DFT results

Ag1 Se2 Te1 (I4/mmm) was studied in PBE (remark: doubtful: the cell and its end members may not have kept one structure), where its mixing enthalpy with respect to Im-3m AgTe3 and Im-3m AgSe3 equals -19.45 meV atom⁻¹. Within PBE, Ag1 Se1 Te2 (I4/mmm) (remark: doubtful: the cell and its end members may not have kept one structure) is found to have a mixing enthalpy with respect to Im-3m AgTe3 and Im-3m AgSe3 of -28.27 meV atom⁻¹.